When the gas-phase dissociation SeH(OtBu) → Se(OtBu) + H is calculated with CCSD(T)//ωB97X-D3(BJ) (remark: not checked against measurements), the bond dissociation energy at 0 K is 2.94 eV.
When the gas-phase reaction Zr(OEt)4 + HF → ZrF(OEt)3 + EtOH is calculated with ωB97M(2)//PBE0-D3(BJ) (remark: not checked against measurements), the reaction enthalpy at 298 K is -45.8 kJ/mol.
When the reaction C4H7O2* + H* → nPrCOOH at a full inhibitor layer of butanoic acid (bound by nPrCOOH + NH2* → C4H7O2* + NH3; 4.3 per nm²) on amorphous Si3N4 with 4.3 NH2 and 4.3 NH per nm² (1.16 nm² cell) is calculated with transition-state theory on r²SCAN+rVV10 (remark: this method missed its lab check on layers' densities and losses; a higher saddle may lie on the way; its edge-sharing tetrahedra may be unusually reactive; one patch of a glass that a learned potential made; the slab has a lower form; with estimated vibrations), the log10 of the prefactor of the forward reaction in s⁻¹ (250 °C) is 13.2 and the log10 of the rate constant of the forward reaction in s⁻¹ (250 °C) is -12.5.
We ran r²SCAN on r²SCAN+rVV10 geometries on a free-standing ZrO2 slab (parent phase: polar orthorhombic Pca21, orientation: (011), cation layers: 8) (polar axis along c, under +1.5% biaxial strain, 1 OH⁻ adsorbed on the positive surface and 1 H⁺ on the negative surface per 39 Å² cell) (remark: not checked against measurements; sensitive to the arrangement of H) and found that its vacuum level at the polarization's positive face minus that at its negative face is 1.41 eV.
We ran rev-vdW-DF2 on the reaction H2O* + Cl* → HCl* + OH* on Mo/Si-terminated tetragonal MoSi2(110) (remark: not checked against measurements) and found that its reaction energy (each species adsorbed separately) is 0.80 eV.
We ran LAK + Landauer transport on the (111)-oriented NiSi2–O–NiSi2 sandwich with Si-terminated CaF2-structure leads and 3.2 interlayer atoms per nm² (order bottom → top, close-packed rows parallel, leads in twin relation) (remark: the same calculation in r2SCAN missed its lab check on sharp joins of pure metals; an idealized interface) and found that its specific resistance is 6.98 fΩ m², its mean electron reflection probability is 79.4 % and its Landauer conductance per area is 0.1137 ×10¹⁵ S/m².
We ran r2SCAN on Y-doped wurtzite AlN with Y on 16.7% of cation sites, confined to alternate (0001) planes (fully relaxed Al40Y8N48 supercell) and found that its static permittivity perpendicular to c (at fixed strain) is 9.35 and its static permittivity along c (at fixed strain) is 10.36.
We ran r²SCAN+rVV10 on the reaction Mo(PhEt)2 → C16H19Mo* + H* (by C-H scission; Mo(PhEt)2 = bis(ethylbenzene)molybdenum) at a full inhibitor layer of acetylacetone (enol) (bound by Hacac → C5H7O2* + ½ H2; 2.7 per nm²), less one molecule per cell, on W (110), bare (in-plane cell area 1.48 nm²) (remark: not checked against measurements) and found that its transition-state energy (relative to the separated reactants) is -0.99 eV, its activation barrier (from the adsorbed state) is 0.05 eV, its shift of the transition-state energy by the inhibitor (inhibited less uninhibited surface, each at its best site) is 2.92 eV and its reaction energy (from the separated reactants to the adsorbed products) is -2.13 eV.
We ran transition-state theory on r²SCAN+rVV10 on the reaction [CHO2]* + HfCl4 → Cl* + [CHO2]HfCl3* at a full inhibitor layer of HCOOH (bound by HCOOH → CHO2* + ½ H2; 7.6 per nm²) on Ru (0001), bare (1.57 nm² periodic slab, gas held at 10 Pa) (remark: not checked against measurements; from a constrained structure, not a true saddle; the product can fall back, so it assumes a further step that takes 1 s; the top may be a constrained point on the way into the layer; with estimated vibrations) and found that its log10 of the net rate per site in s⁻¹, ignoring competing reactions (150 °C) is 0.3, its log10 of the net rate per site in s⁻¹, ignoring competing reactions (250 °C) is -2.2 and its log10 of the net rate per site in s⁻¹, ignoring competing reactions (350 °C) is -3.9.
When an O atom (bonded to 2 Ga and 1 Zn; 2.80 Å from the defect) at an O vacancy holding one H (charge -1; as H on metal; the missing O was bonded to 3 Ga; nearest metals Ga at 1.3 Å, Ga at 2.0 Å, Ga at 2.4 Å, Ga at 3.0 Å and Ga at 3.5 Å) in amorphous Ga-Zn oxide (Ga:Zn = 5:1) is calculated with r2SCAN (remark: such values missed their lab check; a learned potential made the glass; metals trap two of the electrons, and in HSE06 such forms are almost never as stable as charge +1), the quadrupole coupling C_Q of ¹⁷O is 4.97 MHz and the field-gradient asymmetry η is 0.06.
We ran B2GP-PLYP-D3(BJ)//ωB97X-D3(BJ) on the dissociative (e, 2e) ionization of an isolated SnH2(NH3) molecule into free NH3 and the loosely bound complex SnH2⁺ (remark: not checked against measurements) and found that its thermochemical threshold energy at 0 K is 8.43 eV.
We ran PBE0-D3(BJ)//ωB97X-D3(BJ) on TaHF2⁺ formation from gas-phase TaHF3 (e⁻ + TaHF3 → TaHF2⁺ + F + 2e⁻) (remark: not checked against measurements) and found that its thermochemical threshold energy at 0 K is 14.05 eV.